Computed values

Within DFT (r2SCAN), Hg4Te3S (110) (I-42m) is found to have a surface energy of 0.16 J m⁻².

Sc3HgN (110) (Pm-3m) was studied in DFT (r2SCAN), where its surface energy equals 1.82 J m⁻².

Within DFT (r2SCAN), AlIr2O6 (01-11) (P321) is found to have a surface energy of 1.98 J m⁻².

RhIr2 (013) (Immm) was studied in DFT (r2SCAN), where its surface energy equals 2.47 J m⁻².